| formula | space group | case | method | remark | result |
|---|---|---|---|---|---|
| gaseous ZnH(NMe2) | - | name: (dimethylamido)hydridozinc | binary-encounter-Bethe (BEB) theory on Hartree-Fock orbitals with an ωB97M-V threshold | not checked against measurements | maximum total EI cross section 11.2 Å²; energy of the electron-impact ionisation cross-section maximum 78 eV |
| amorphous InGaZnO$_4$ with a low mass density of 5.53 g cm⁻³ | - | In atom (with a share of the trapped electrons; neighbours O at 2.18, 2.28 and 2.42 Å; nearest metal Ga at 3.05 Å; 3.42 Å from the defect) at interstitial H (charge -1; as a hydroxyl; nearest metals Zn at 2.4 Å, Zn at 2.5 Å, Zn at 2.6 Å, In at 3.3 Å and Ga at 3.4 Å) | LAK ΔSCF on r2SCAN geometries | not checked against measurements; a learned potential made the glass; it may ionize in a larger cell; metals trap two of the electrons, and in HSE06 such forms are almost never as stable as charge +1; includes a lasting rearrangement of the glass; without the cell's charged background, about 0.2 eV higher per unit of positive charge | E$_B$(In 3d) − ⟨E$_B$(In 3d, defect-free film)⟩ -0.41 eV |
| N dangling bond (back-bonded to two Si) near the SiO$_2$/Si$_3$N$_4$ interface | - | 6.6 Å into the amorphous Si3N4 from interface 2 | HSE | one site in one model; this method missed its lab check | E$_t$ − E$_v$ (+1/0), a-Si$_3$N$_4$ 1.11 eV; E$_t$ − E$_v$ (0/-1), a-Si$_3$N$_4$ 1.46 eV |
| wurtzite Al0.67Sc0.33N with La on 8.33% of the cation sites | - | (0001) film at 0% biaxial strain, one quasi-random Al28Sc16La4N48 cell | GGA-PBEsol | not checked against measurements | unit-cell edge length a 3.333 Å; cell parameter c 5.075 Å |
| sapphire (Al$_2$O$_3$) | - | H at an interstitial site next to H at an interstitial site, charge +1, spin 1/2, about C1 symmetry, nucleus: O with 1 H at 1.06 Å and 4 Al at 1.91 to 2.15 Å, 2.14 Å from the atom with the most spin | r2SCAN on HSE06 geometries | this charge is never the stable one; in a test radical the isotropic part was over 25% off the all-electron value | ¹⁷O isotropic hyperfine coupling constant -52.4 MHz; ¹⁷O dipolar hyperfine coupling T (A∥ = a$_{iso}$ + 2T) -18.6 MHz |
| atomic H adsorbed on Si(100)-(2×1), with one OH and one H on each dimer, and every OH on the same side of the row | - | coverage 0.85 per nm² | HSE06-D3//r2SCAN+rVV10 | not checked against measurements; a bond of the surface opens | adsorbate binding energy E$_b$ (more negative = stronger binding) -1.22 eV; adsorption energy with respect to 1/2 H$_2$(g) 1.05 eV |
| isolated neutral Al–Rb atom pair | - | lowest electronic state found, relative to the separate atoms | scalar-relativistic PBE0 | not checked against measurements | interaction energy at a separation of 1.8 Å 6.546 eV; interaction energy at a separation of 2 Å 3.446 eV; interaction energy at a separation of 2.2 Å 1.719 eV; interaction energy at a separation of 2.4 Å 0.717 eV; interaction energy at a separation of 2.6 Å 0.150 eV; interaction energy at a separation of 2.8 Å -0.140 eV |
| wurtzite AlN co-doped with Mg (25% of cation sites) and V (12.5% of cation sites) | - | stress-free, one quasi-random Al30Mg12V6N48 cell | r2SCAN+rVV10 | - | ρ 3.272 g/cm³ |
| TiN(111), with a full layer of O in the places of the next N, and H on one O in three | - | TiCl4 adsorbed, 0.93 nm² cell | transition-state theory on r2SCAN+rVV10 | not checked against measurements | Arrhenius E$_{des}$ for intact molecular desorption at 250 °C 0.87 eV; log₁₀ of the Arrhenius prefactor for desorption of the intact molecule, in s⁻¹, at 250 °C 17.7; common logarithm of k$_{des}$ in s⁻¹ for the molecularly adsorbed species leaving intact at 150 °C 7.3; common logarithm of k$_{des}$ in s⁻¹ for the molecularly adsorbed species leaving intact at 250 °C 9.3; common logarithm of k$_{des}$ in s⁻¹ for the molecularly adsorbed species leaving intact at 350 °C 10.7; common logarithm of k$_{des}$ in s⁻¹ for the molecularly adsorbed species leaving intact at 450 °C 11.6 |
| O-vacancy defect near the interface of an amorphous HfO$_2$ film on amorphous Al$_2$O$_3$ | - | 0.5 Å into the amorphous HfO2 from interface 2, at a site bonded to 1 Al + 3 Hf | r²SCAN | one site in one model; not converged with the cell's size; a lower structure may be missing; the same calculation in HSE06 missed its lab check | E$_t$ − E$_v$ (+2/0), a-HfO$_2$ 3.11 eV |
| anatase TiO2 | I41/amd | Fe on Ti's site, charge 0, spin 2, about D2d symmetry, nucleus: Fe with 6 O at 1.83 to 1.98 Å, part of the defect and with the most spin | r2SCAN on HSE06 geometries | - | integrated spin magnetization in the atom's Voronoi volume 3.394 electrons |
| surface reaction CH$_3$CH(CH$_3$)NC(CH$_3$)(O)NC(CH$_3$)CH$_3$_ads → CH$_3$CH(CH$_3$)NC(CH$_3$)O_ads + CH$_3$C(CH$_3$)N_ads over Co(0001) | - | - | rev-vdW-DF2 | - | N–C distance in the transition state, breaking bond 1.84 Å; magnitude of the imaginary vibrational wavenumber at the saddle point, slab kept rigid 274 cm⁻¹; q$_{ads}$(TS), net Bader charge -1.39 e; E$_{ZPE}$(TS) − E$_{ZPE}$(IS) -0.07 eV |
| pair of neutral Pt atoms in vacuum | - | lowest electronic state found, head-on collision, by centre-of-mass energy | scalar-relativistic LDA | not checked against measurements; lacks spin-orbit coupling, which matters here | r$_{min}$ at 1 eV 1.815 Å; r$_{min}$ at 3 eV 1.764 Å; r$_{min}$ at 10 eV 1.649 Å; r$_{min}$ at 30 eV 1.480 Å; r$_{min}$ at 100 eV 1.245 Å |
| non-crystalline In–Ga–Zn oxide with [In]:[Ga]:[Zn] = 3:1:1 | - | In atom (bonded to 5 O; 3.57 Å from the defect) at an O vacancy holding one H (charge -1; as H on metal; the missing O was bonded to 2 In and 1 Ga; nearest metals Ga at 1.9 Å, In at 2.2 Å, In at 2.5 Å, In at 3.5 Å and In at 3.7 Å) | HSE06 on r2SCAN geometries | such values missed their lab check, which had only other elements; a learned potential made the glass; it may ionize in a larger cell; metals trap two of the electrons, and in HSE06 such forms are almost never as stable as charge +1 | ¹¹⁵In quadrupolar coupling constant C_Q 207 MHz |
| the aqueous reaction HF + SiH2(OH)(SnH3) → SiH2F(OH) + SnH4 | - | undissociated molecules at 1 mol/L in pure water, no explicit solvent | ωB97M-V/SMD//B3LYP-D4 | checked against only a few measurements; the continuum hydrates HF too weakly | ΔG of reaction (25 °C) -130.9 kJ/mol; electronic energy change of the reaction -123.3 kJ/mol |
| the gas-phase dissociative ionization e⁻ + BOBr → BO⁺ + Br + 2 e⁻ | - | - | r2SCAN-D4//ωB97X-D3(BJ) | not checked against measurements | minimum energy thermochemically required for the reaction at 0 K 17.62 eV |
| clean W(110) surface | - | reaction Si2Cl6 → Si2Cl6* (between the inhibitors) at a full inhibitor layer of (dimethylamino)trimethylsilane (bound by SiMe3(NMe2) → SiC5H14N* + ½ H2; 2.0 per nm²), 1.48 nm² cell, gas at 10 Pa | transition-state theory on rev-vdW-DF2//r2SCAN+rVV10 | not checked against measurements; from a constrained structure, not a true saddle; the inhibitors move aside, over an unknown barrier; the top may be a constrained point on the way into the layer; with estimated vibrations | log10(k/s⁻¹) from the adsorbed state at 400 °C 2.4 |
| surface reaction CH$_3$CH$_2$CH_ads → CH$_3$CH$_2$C_ads + H_ads on single-crystal Ru(10$\bar{1}$5) | - | - | rev-vdW-DF2 | not checked against measurements | ΔE of reaction with adsorbates at infinite separation -0.63 eV |
| 4H-SiC | - | substitutional Se on the C site, on the hexagonal site of C, net spin 0 μB at charge +2 and 1 μB at charge +1 | DD-r2SCAN | from an extrapolated curve; such values missed their lab check | relaxation energy in charge state +1, from the equilibrium geometry of charge state +2 0.46 eV; Huang–Rhys factor in charge state +1, starting from the geometry of charge state +2 9.3 |
| LiF (100) surface | - | reaction Li* + F* + Zn(C2H5)2(g) → Li(C2H5)* + ZnF(C2H5)(g) at a top Li atom (originally bonded to 5 F), 1.18 nm² cell | RPBE//r2SCAN+rVV10 | not checked against measurements | ΔE$_{uptake}$ of the ligand 2.68 eV |
| wurtzite AlN | - | (0001) film at +2% biaxial strain, single domain | DFT-LDA | not checked against measurements | piezoelectric stress coefficient e$_{33}$ 2.07 C/m²; piezoelectric stress coefficient e$_{31}$ -0.56 C/m²; piezoelectric stress coefficient e$_{15}$ -0.23 C/m²; thin-film piezoelectric stress constant e31,f (clamped) -1.31 C/m² |
| an extra K atom in amorphous TiSi2O6 | - | charge +1, Fermi level at mid-gap, mean over cells' lowest sites | HSE06 on r2SCAN geometries | not checked against measurements; a learned potential made the glass | E$_{sol}$ (ref. free K atom) -4.33 eV |
| P21/c monoclinic phase of Hf$_{0.5}$Zr$_{0.5}$O$_2$ with Ce dopants occupying 6.25% of cation sites | - | clamped to the polar phase's (111) plane at +3% biaxial strain, in its own lowest orientation, one quasi-random Hf15Zr15Ce2O64 cell | r2SCAN+rVV10 | - | effective number of nearest neighbors of O 3.4; average length of bonds to O 2.143 Å |
| zincblende AlAs | F$\bar{4}$3m, cubic | B at an interstitial site, charge +1, no free-carrier scattering, 1e20 defects/cm³ | PBEsol (partly with r2SCAN force constants) + T-matrix and Boltzmann transport | the same calculation in r2SCAN missed its lab check on dopants that give free carriers; the defect's scattering is probably a little low; from a small supercell, whose images affect the defect strongly; rough, as a distortion around the defect is nearly unstable; rough, as it relaxed to another structure than r2SCAN's; that move may be an artifact of one k-point | lattice thermal conductivity κ$_L$ at 300 K with the defect modeled as a massless force-constant perturbation 26.5 W m-1 K-1 |
| amorphous In-Ga mixed oxide with a molar In-to-Ga ratio of 1:2 | - | O atom (bonded to 1 In and 2 Ga; 2.85 Å from the defect) at an O vacancy (charge +2; the missing O was bonded to 4 Ga; nearest metals Ga at 2.1 Å, Ga at 2.1 Å, Ga at 2.1 Å, Ga at 2.2 Å and Ga at 3.3 Å) | HSE06 on r2SCAN geometries | such values missed their lab check; a learned potential made the glass; the sign means little, as η is near 1 | ¹⁷O QCC (C_Q) 4.92 MHz |
| adsorbed Si$_3$H$_8$ + adsorbed I → adsorbed SiH$_3$SiH$_2$SiH$_2$ + adsorbed HI on Si-terminated TaSi$_2$(10$\bar{1}$2) | - | - | harmonic transition-state theory on optB88-vdW//rev-vdW-DF2 | the same calculation in rev-vdW-DF2 missed its lab check on barriers; only an estimate, as no saddle converged | lg(k$_{rev}$/s⁻¹) at 300 °C, site-normalised, unit coverages 8.7 |
| gas-phase silylation Cu(hfac)(vtms) + SiH4 → Cu(SiH3)(vtms) + Hhfac | - | Hhfac: hexafluoroacetylacetone (enol), hfac: hexafluoroacetylacetonate, vtms: vinyltrimethylsilane, SiC5H12 | transition-state theory with Eckart tunneling on ωB97M-V//ωB97X-D3(BJ) | not checked against measurements | log10 rate constant (cm3 molecule-1 s-1, 100 °C, high-P limit) -32.8; log10 rate constant (cm3 molecule-1 s-1, 200 °C, high-P limit) -28.6; log10 rate constant (cm3 molecule-1 s-1, 300 °C, high-P limit) -25.8; log10 rate constant (cm3 molecule-1 s-1, 400 °C, high-P limit) -23.8 |
| a free-standing (-201) film of 6 cation layers cut from β (C2/m) Ga2O3 | - | indexed on a 12.2 × 3.0 × 5.8 Å cell, 2×1 cell, with 6 H2O taken up on each face per 45 Å² cell | r2SCAN+rVV10 | not checked against measurements | effective co-ordination number of cation layer 1, counting inwards from each face and averaging the two 4.9; effective co-ordination number of cation layer 2, counting inwards from each face and averaging the two 4.9; effective co-ordination number of cation layer 3, counting inwards from each face and averaging the two 4.9 |
| amorphous Ga-Zn mixed oxide with a molar Ga-to-Zn ratio of 1:1 | - | O atom (bonded to 1 Ga and 3 Zn at 1.91 to 1.98 Å), defect-free, quenched sample 1 | r2SCAN with semicore states | such values missed their lab check; a learned potential made the glass | ¹⁷O QCC (C_Q) 1.84 MHz |
| non-crystalline In–Ga–Zn oxide with [In]:[Ga]:[Zn] = 3:1:2 | - | O atom (bonded to 4 In; 2.97 Å from the defect) at interstitial H (charge -1; as H on metal; nearest metals In at 1.8 Å, In at 2.1 Å, Zn at 2.6 Å, Ga at 3.1 Å and In at 3.2 Å) | r²SCAN | such values missed their lab check; a learned potential made the glass; usually not the lowest form at this charge | ¹⁷O QCC (C_Q) -2.41 MHz; electric field gradient asymmetry parameter 0.34 |
| amorphous In-Ga-Zn oxide (In:Ga:Zn = 2:1:3) | - | O atom (bonded to 1 In and 2 Zn; 3.39 Å from the defect) at an O vacancy (charge 0; the missing O was bonded to 1 In, 2 Ga and 1 Zn; nearest metals Ga at 1.5 Å, In at 1.9 Å, Zn at 2.0 Å, Ga at 2.4 Å and In at 3.2 Å) | r²SCAN | not checked against measurements; a learned potential made the glass; with the core hole its sign may differ | initial-state O 1s binding energy relative to the average for oxygen in the defect-free film -0.26 eV; O 1s binding energy shift in the initial-state approximation, relative to the same atom without the defect -0.16 eV |
| argutite (GeO$_2$) | - | vacancy on O's site, charge +2, no free-carrier scattering, 1e20 defects/cm³, averaged over directions | r2SCAN + T-matrix and Boltzmann transport | this method missed its lab check on dopants that give free carriers; the defect's scattering is probably a little low; a lower structure may have been missed; this charge state may not be the stable one | decrease in the lattice contribution to the thermal conductivity at 300 K 21 %; additional thermal resistivity at 300 K 5.0 m K/kW |